DFT results

formula, symmetry, system, functional, computed E_g [eV]
SnSc₄C₂Se, P-6m2, -, HSE06 hybrid DFT, 0.00
LaSc3As4Se4, Pm, +0.75% biaxial strain in the (010) plane, HSE06 hybrid DFT, 0.36
carbon disulfide, P4₂/mnm, -, optPBE-vdW, 2.89
Ag4Tl4S6TeSe, P1, +2.4% uniaxial strain along [001], HSE06 hybrid DFT, 0.26
Hf2AuNiCu2In2, P-4m2, -, GGA-PBEsol, 0.00
C₁₀H₈N₂S₂, P2₁/c, -, DSH, 5.05
GaScYLaC, Pmmm, -, r2SCAN meta-GGA, 0.00
CuAuK₄AsP, Cm, P = 3 GPa, WC, 0.98